Computed values

[r2SCAN+rVV10] UNiBeTe (space group P21/m): maximum on-site magnetic moment = 2.32 Bohr magnetons, magnetization = 0.00 T, unsigned degree of spin polarisation at EF = 0.0 %, energy of the lowest non-ferromagnetic order relative to the ferromagnetic state = -11 meV per magnetic atom
[r2SCAN] tetragonal LaMnSnO (space group P4/nmm): maximum on-site magnetic moment = 4.01 Bohr magnetons, magnetization = 0.00 T, unsigned degree of spin polarisation at EF = 0.0 %, energy of the lowest non-ferromagnetic order relative to the ferromagnetic state = -50.5 meV per magnetic atom
[r2SCAN] cubic Mn3AuN (space group Pm-3m) (remark: the magnetic order is undecided): maximum on-site magnetic moment = 3.29 Bohr magnetons, magnetization = 1.98 T, unsigned degree of spin polarisation at EF = 19 %, energy of the lowest non-ferromagnetic order relative to the ferromagnetic state = 2 meV per magnetic atom
[r2SCAN+rVV10] tetragonal dimanganese arsenide (space group P4/nmm): maximum on-site magnetic moment = 3.94 Bohr magnetons, magnetization = 0.25 T, unsigned degree of spin polarisation at EF = 69 %, energy of the lowest non-ferromagnetic order relative to the ferromagnetic state = -120 meV per magnetic atom; vs expt.: ordered moment 3.5 μB (Cu2Sb (C38) type, for Mn, 298 K, B site, neutron diffraction)
[r2SCAN] orthorhombic NiPtO2(OH)2 (space group Fdd2): maximum on-site magnetic moment = 1.61 Bohr magnetons, magnetization = 0.00 T, energy of the lowest non-ferromagnetic order relative to the ferromagnetic state = -15 meV per magnetic atom
[r2SCAN] monoclinic copper manganite (space group C2/m) (remark: the magnetic order is undecided): maximum on-site magnetic moment = 3.24 Bohr magnetons, magnetization = 0.00 T, unsigned degree of spin polarisation at EF = 81 %
[r2SCAN+U] orthorhombic iron(II) fluoride (space group Pbca): maximum on-site magnetic moment = 3.47 Bohr magnetons, magnetization = 0.00 T, energy of the lowest non-ferromagnetic order relative to the ferromagnetic state = -15 meV per magnetic atom; vs expt.: FeF2 (P42/mnm): ordered moment 4 μB (for Fe, 23 K); FeF2 (amorphous): saturation moment per atom 1.3 μB (film, approximate; saturated at high field, below 21 K, magnetization)
[PBE] rhombohedral platinum trifluoride (space group R-3): maximum on-site magnetic moment = 0.94 Bohr magnetons, magnetization = 0.00 T, energy of the lowest non-ferromagnetic order relative to the ferromagnetic state = -8 meV per magnetic atom; vs expt.: saturation moment per atom 0.2 μB (LiSbF6 type, 4.2 K, magnetization vs 1/H)
[r2SCAN] MgNi2H6 (space group Fd-3m): maximum on-site magnetic moment = 0.28 Bohr magnetons, magnetization = 0.16 T, unsigned degree of spin polarisation at EF = 30 %, energy of the lowest non-ferromagnetic order relative to the ferromagnetic state = 7.3 meV per magnetic atom
[PBE+U] hexagonal manganese(II) oxide (space group P63/mmc): maximum on-site magnetic moment = 4.27 Bohr magnetons, magnetization = 0.00 T, energy of the lowest non-ferromagnetic order relative to the ferromagnetic state = -73 meV per magnetic atom; vs expt.: MnO (rock-salt, Fm-3m): ordered moment 4.7 μB (for Mn)
[r2SCAN] rhombohedral Mn4Ni4PtCd (space group R-3m): maximum on-site magnetic moment = 3.84 Bohr magnetons, magnetization = 1.68 T, unsigned degree of spin polarisation at EF = 25 %, energy of the lowest non-ferromagnetic order relative to the ferromagnetic state = 29 meV per magnetic atom
[r2SCAN+rVV10] rhombohedral GaCrS2 (space group R3m): maximum on-site magnetic moment = 2.80 Bohr magnetons, magnetization = 0.48 T, unsigned degree of spin polarisation at EF = 81 %, energy of the lowest non-ferromagnetic order relative to the ferromagnetic state = 4 meV per magnetic atom
[r2SCAN+U] CsHgFeF6 (space group F-43m): maximum on-site magnetic moment = 4.08 Bohr magnetons, magnetization = 0.00 T, energy of the lowest non-ferromagnetic order relative to the ferromagnetic state = -17 meV per magnetic atom
[r2SCAN+U] triclinic Fe7O9F3 (space group P1): maximum on-site magnetic moment = 3.94 Bohr magnetons, energy of the lowest non-ferromagnetic order relative to the ferromagnetic state = -239 meV per magnetic atom
[r2SCAN+rVV10] rhombohedral Cs3Mo2Cl9 (space group R3m): maximum on-site magnetic moment = 1.69 Bohr magnetons, magnetization = 0.00 T
[r2SCAN] Na2MnP (space group P4/nmm): maximum on-site magnetic moment = 3.75 Bohr magnetons, magnetization = 0.00 T, unsigned degree of spin polarisation at EF = 0.0 %, energy of the lowest non-ferromagnetic order relative to the ferromagnetic state = -481 meV per magnetic atom